DFT results

| crystal | space group | method | volume [Å3/atom] |
|---|---|---|---|
| B7P2N3Sb2 | R3m | GAM | 11.0 |